First-principles data

Formula	Space group	System	Theory	Remark	Result	lab value
amorphous In-Ga-Zn oxide (In:Ga:Zn = 1:3:2)	-	Ga atom (bonded to 4 O; 3.61 Å from the defect) at interstitial H (charge +1; as a hydroxyl; nearest metals Ga at 2.3 Å, Zn at 2.4 Å, Ga at 3.3 Å, Zn at 3.3 Å and Zn at 3.4 Å)	r2SCAN meta-GGA	such values missed their lab check; a learned potential made the glass	⁷¹Ga quadrupolar coupling constant C_Q -17.8 MHz; quadrupolar asymmetry 0.82	-
amorphous SiO2 with 4.1 OH per nm²	-	reaction O-H* + MoF6 → O-MoF5* + HF at a full inhibitor layer of ethanol (bound by EtOH + OH* → C2H5O* + H2O; 3.4 per nm²), 1.45 nm² cell, gas at 10 Pa	transition-state theory on HSE06-D3(BJ)//r2SCAN+rVV10	not checked against measurements; one patch of a glass that a learned potential made; the slab has a lower form; with estimated vibrations	log10(k/s⁻¹) from the adsorbed state at 400 °C -1.4	-
polar orthorhombic (Pca21) Hf0.5Zr0.5O2 with Ce on 6.25% of the cation sites	-	(001) film at +1% biaxial strain, one quasi-random Hf15Zr15Ce2O64 cell, single domain, axis 1 the long one and 3 along the polarization as counted from fluorite	r2SCAN+rVV10	not checked against measurements	piezoelectric modulus e33 -1.91 C m⁻²; piezoelectric modulus e31 -2.15 C m⁻²; piezoelectric modulus e32 -1.78 C m⁻²; piezoelectric modulus e15 -0.34 C m⁻²; piezoelectric modulus e24 0.60 C m⁻²	-
Mo6AgSe8 Chevrel phase	-	at the r2SCAN equilibrium geometry	HSE06 + Boltzmann transport with a constant relaxation time	the same calculation in r2SCAN missed its lab check on Hall coefficients for a constant mean free path	ordinary low-field Hall coefficient RH for B ∥ a at 295 K (negative for electrons) 4.53 ×10⁻¹⁰ m³/C; ordinary Hall coefficient R0 in the low-field limit (T = 295 K, H ∥ c, negative for electrons) 7.72 ×10⁻¹⁰ m³/C; direction-averaged initial slope dρ_H/dB of the ordinary Hall resistivity at 295 K (negative if electron-like) 5.59 ×10⁻¹⁰ m³/C	-
Ta(CH3NCH2) adsorbed on Si-terminated TaSi2(10-12)	-	-	r2SCAN+rVV10//rev-vdW-DF2	the same calculation in rev-vdW-DF2 missed its lab check	formation energy (reference phases: Ta(s), CH4(g), NH3(g), H2(g)) 1.48 eV	-
anatase TiO2	-	(001) film strained 50% of the way to the lattice of SrVO3, space group I41/amd, the ideal anatase cell's axes a ≤ b, single domain at 0 K and fixed strain	DFT-LDA	the same calculation in r2SCAN+rVV10 missed its lab check	Tr(ε_static)/3 48.2; out-of-plane static dielectric constant 27.3; static relative permittivity along the a axis 58.6; static permittivity in the b direction 58.6; static dielectric constant along c 27.3	-
the gas-phase dissociation Ni(vtms)(CO)2 → Ni(vtms)(CO) + CO	-	vtms: vinyltrimethylsilane	PBE0-D3(BJ)//ωB97X-D3(BJ)	not checked against measurements	bond cleavage energy at 0 K 1.63 eV	-
amorphous HfO2 with 6.7 OH per nm²	-	Cl atom (bonded to Ti, and to Hf of the surface) of intact adsorbed TiCl4, coverage 0.84 per nm²	HSE06 ΔSCF on r2SCAN+rVV10 geometries	not checked against measurements; one small patch, and a learned potential made the glass; a bond of the surface opens	Cl 2p3/2 core-level shift (CLS) from the line of Cl bound to Ti in gas-phase TiCl4 -2.83 eV	-
rhombohedral NbLiO3	R3c, rhombohedral	substitutional Y on the Nb site (YNb)	DD-RSH-CAM	a further charge may be stable	upper limit of the stable charge-state range 4 e; lowest thermodynamically stable charge state -2 e	-
unsupported 2-cation-layer ZrO2 (010) slab cleaved from the antipolar Pbca phase	-	indexing cell: 10.1 × 5.3 × 5.1 Å, adsorbates: none	HSE06 on r2SCAN+rVV10 geometries	not checked against measurements; the film left that phase as it relaxed, and what it became depends on the search; the k-mesh can miss a band edge	IP (average of both sides) 8.95 eV; E_vac − E_CBM averaged over both faces 3.70 eV; computed electronic band gap (counting any surface states) 5.25 eV	-
AlSb	F-43m, cubic	substitutional S on the Sb site (SSb)	r2SCAN+rVV10 with HSE06 band edges	spin-orbit coupling matters here, and is left out; this method missed its lab check	trap level Et − Ev (0/+) 1.50 eV; trap depth Ec − Et (0/+) 0.26 eV	AlSb (zinc-blende, F-43m): defect level below the conduction band = 146.5 meV (single crystal, for S, 10 K, donor, substitutional on Sb site; optical transition plus effective-mass 2P± binding energy, infrared absorption)
gaseous Ru(C6H6)	-	name: (benzene)ruthenium	ωB97M-V//ωB97X-D3(BJ)	the singlet is spin-contaminated, so the true gap is probably about twice this	Eel(S = 0) − Eel(S = 1) 0.32 eV	-
SnNi3	Pmmn, orthorhombic	r2SCAN-relaxed structure, a < c < b	r2SCAN + Boltzmann transport with a constant relaxation time	this method missed its lab check on Hall coefficients for a constant mean free path; the mean Hall coefficient's sign depends on the scattering that is assumed	ordinary low-field Hall coefficient RH for B ∥ a at 295 K (negative for electrons) 0.132 ×10⁻¹⁰ m³/C; ordinary Hall effect (OHE) coefficient in a weak b-axis magnetic field at 295 K (negative for electrons) -0.206 ×10⁻¹⁰ m³/C; ordinary Hall coefficient R0 in the low-field limit (T = 295 K, H ∥ c, negative for electrons) 0.497 ×10⁻¹⁰ m³/C; direction-averaged initial slope dρ_H/dB of the ordinary Hall resistivity at 295 K (negative if electron-like) 0.141 ×10⁻¹⁰ m³/C	-
fourth transition state in the aqueous cleavage of the Si-N bond of Si(NHSiH3)2(NH2)-NH2 (a cluster model of silicon nitride) by water (helped by H3PO4)	-	3 further explicit waters, etchant at 1 mol/L, associative path; at this point: H transfer	B3LYP-D4/C-PCM	-	length of the Si–N bond to the leaving group 2.000 angstrom; imaginary frequency magnitude 735 cm^-1	-
e + MoHCl4 → Cl + MoHCl3+ + 2e (dissociative ionization, gas phase)	-	-	r2SCAN-D4//ωB97X-D3(BJ)	not checked against measurements	thermochemical threshold Eth(0 K) 11.27 eV	-
electron-attachment-induced fragmentation of vapor-phase RhF(NH2) into Rh(NH2)⁻ and neutral F	-	-	B2GP-PLYP-D3(BJ)//ωB97X-D3(BJ)	not checked against measurements; a ground state's spin is unsure	thermochemical threshold Eth(0 K) 3.50 eV	-